Computed values

Formula; Space group; Case; lab value; Method; Remark; me* [m_e]
cubic double perovskite strontium aluminum niobate; -; +0.75% biaxial strain in the (111) plane; -; r²SCAN+rVV10; doubtful: the result may have an error that comes from the set-up or the analysis; 0.96
trigonal Sr2CdH6; P-3m1; -; -; r²SCAN; -; 0.35
ZrS2; P63mc; -0.5% biaxial strain in the (0001) plane; -; r²SCAN+rVV10; doubtful: the result may have an error that comes from the set-up or the analysis; 0.74
orthorhombic perovskite barium titanium oxide; -; -; BaTiO3 (P4mm): electron mass = 6.5 m_e (n-type); GGA-PBEsol; -; 0.70